First-principles data

## CuHg₂InSe₄(010) in Cm, 10.5 Å thick film
hybrid DFT (HSE06) results
ionization potential: 5.54 eV